Simulation summary

Within DFT (PBEsol), adsorbed atomic I on the (111) surface of Cu [Fm-3m] (unreconstructed, with the B step (close-packed, with a triangular microfacet), on the vicinal (332) surface with terraces 11.7 Å wide, one I per 7.6 Å of step, with I in the terrace's middle, in an fcc hollow, bonded to 3 Cu of the terrace) (remark: converged only to about 0.04 eV) is found to have a change in the work function from the clean surface's of -0.16 eV.
Within DFT (PBEsol), the zinc impurity atom on the (110) facet of Mo [No. 229] (stepped (5 4 -1) surface without reconstruction, 11.5 Å terraces, steps parallel to [1-11], one first-layer Mo at the bottom of the step replaced by Zn every 8.1 Å along the step) (remark: converged only to about 0.04 eV) is found to have a change in the work function from the clean surface's of 0.00 eV.